| Crystal | Symmetry | Theory | Theoretical bandgap energy [eV] |
|---|---|---|---|
| ordered Zn<sub>1.5</sub>Cd<sub>0.5</sub>AlPN<sub>4</sub> | P1, No. 1 | HISS | 4.60 |